With RPBE, we obtain for the (001) surface of Hf5C4O in I4/m (remark: on (001), next to C and Hf) an Ea(H2(g) dissociative adsorption, RPBE) of 0.52 eV, a RPBE transition-state energy for H2 dissociation of 0.52 eV and a DFT-RPBE energy of side-by-side H2 dissociation products of 0.08 eV. With r2SCAN+rVV10, we obtain for ordered CdTe0.2S0.8(101) in I-4m2 (remark: may be polar) a surface energy per unit area of 0.6 J/m². Calculations on SrBi2Nb2O9(110) in Cmc21 with DFT-r2SCAN yield a surface energy per unit area of 0.9 J/m². Calculations on YAu2(112) in I4/mmm with DFT-r2SCAN yield a work function Φ of 3.3 eV.